Computed values

According to r²SCAN+rVV10, gray arsenic has a crystal density of 5.70 g cm⁻³, an energy above the convex hull of competing phases of 0 meV atom⁻¹, an energy of cohesion of 3.06 eV atom⁻¹ and an electronic DOS g(E_F) of 0.08 per eV per atom. When it is measured, the density is 5.73 g/cm³ (grey, trigonal, 298 K) and the cohesive energy is 302 kJ/mol, or 3.13 eV per atom (atomisation enthalpy).

According to DD-r²SCANH with spin-orbit coupling, Al2TeS2 (space group Cc) has a calculated E_g of 2.8 eV.

According to r²SCAN+rVV10, Sn4TeSe3 (space group Pm, #6) has a shear modulus G of 19 GPa and a modulus of elasticity of 47 GPa.

According to GGA-PBEsol, the (321) surface of Y12Ni6Pb (space group Im-3) (no spin) has a surface formation energy of 1.2 J m-2.

At the r²SCAN level, V6GeSi (space group Pm-3, #200) shows a critical tensile strain ε_c at peak stress of 24 % and a [100] ideal tensile strength of 31.9 GPa.

At the r²SCAN level, strontium orthoborate (space group R-3c, #167) shows a crystal density of 4.26 g cm⁻³, an energy above the convex hull of competing phases of -80 meV atom⁻¹ and an energy of cohesion of 6.26 eV atom⁻¹.

At the r²SCAN level, Al2ZnSe2S2 (space group C2, #5) shows a bulk modulus K of 48 GPa.

According to r²SCAN, SrGeN (space group P4/nmm, #129) has a crystal density of 5.19 g cm⁻³, an energy above the convex hull of competing phases of 56 meV atom⁻¹, an energy of cohesion of 4.17 eV atom⁻¹ and an electronic DOS g(E_F) of 0.20 per eV per atom.

At the r²SCAN+rVV10 level, the (100) surface of Sc4SbTe3 (space group I4/mmm) shows a surface formation energy of 0.6 J m-2.

According to optB86b-vdW, HfTe (space group P4/nmm, #129) has a volume per atom of 24 Å³ per atom.

According to r²SCAN, the (213) SnCoRh2 surface (space group I4/mmm, #139) has an E_vac − E_F of 4.5 eV.

At the r²SCAN level, GaZn2Nb (space group P4/mmm, #123) shows a shear modulus G of 89 GPa and a modulus of elasticity of 220 GPa.

At the diffusion Monte Carlo on cohesion (with LDA's fixed nodes, against r²SCAN) level, Al2BaTe4 (space group P4/nbm, #125) shows a change in cohesive energy on going from DFT to diffusion QMC of 0.12 eV atom⁻¹.

At the r²SCAN level, the (011) Cu3Ir surface (space group Pnma, #62) shows an E_vac − E_F of 4.6 eV.

According to r²SCAN+D4, P2Br4 (space group P-1) has a shear modulus G of 5 GPa and a modulus of elasticity of 12 GPa.

At the r²SCAN+rVV10 level, the (10-10) wurtzite cadmium sulfide surface (space group P6_3mc, #186) shows an ionization energy of 6.2 eV. In experiments on CdS (P63mc), the ionisation energy is 7.21 eV.

At the r²SCAN level, the (110) AlFe5Si4 surface (space group P4/mmm, #123) (ISPIN = 1) shows a surface formation energy of 2.3 J m-2.

According to r²SCAN, SrAl2O4 (space group P21) has an E_f of -3.3 eV atom⁻¹. Measurements on it find a formation enthalpy of -3.4654 eV/atom (298 K).

At the r²SCAN+rVV10 level, La2C2F (space group C2/c, #15) shows a crystal density of 5.64 g cm⁻³, an energy above the convex hull of competing phases of 14 meV atom⁻¹, an energy of cohesion of 6.41 eV atom⁻¹ and an electronic DOS g(E_F) of 0.24 per eV per atom.

According to r²SCAN+rVV10, MnZn3S4 (space group P3m1, #156) has a total magnetic moment per atom of 0.0 μ_B/atom.

According to r²SCAN, the (11-21) Th2YB6C3 surface (space group P6/mmm, #191) has a surface formation energy of 1.8 J m-2.

According to r²SCAN, the (20-1) Cu4Lu4Rb2S9 surface (space group C2/m, #12) has a surface formation energy of 0.6 J m-2.

According to r²SCAN+rVV10, LaSiTe3 (space group P2_1/c, #14) has an E_f of -1.0 eV atom⁻¹.

According to r²SCAN, Ti2C (space group R-3m) has a total magnetic moment per atom of 0.0 μ_B/atom.

At the r²SCAN level, Cs2K(CO3)F (space group C2) shows a volume per atom of 20 Å³ per atom.

At the GGA-PBEsol level, the (10-1) Al12Fe7 surface (space group P-1, #2) shows a surface formation energy of 2.0 J m-2.

At the r²SCAN+U level, V4Mn3Cs3O16 (space group P-1, #2) shows a crystal density of 3.89 g cm⁻³ and an energy above the convex hull of competing phases of -18 meV atom⁻¹.

According to r²SCAN+rVV10, the (11-20) ZnCd4S5 surface (space group R3m, #160) has a surface formation energy of 0.5 J m-2.

At the r²SCAN level, Zn4SeS3 (space group R3m, #160) shows an E_f of -0.9 eV atom⁻¹.

According to spin-polarised G₀W₀@r²SCAN, NbZrFeO6 (space group P4_2nm, #102) has a r²SCAN-based G₀W₀ offset of the lowest unoccupied d level above the conduction band edge of 0.00 eV.

According to r²SCAN, the (201) NbIrSr2O6 surface (space group C2/m, #12) has a surface formation energy of 1.5 J m-2.

According to r²SCAN, Al3TaZr4 (space group I4/mcm, #140) has a crystal density of 6.53 g cm⁻³, an energy above the convex hull of competing phases of 37 meV atom⁻¹, an energy of cohesion of 5.60 eV atom⁻¹ and an electronic DOS g(E_F) of 0.60 per eV per atom.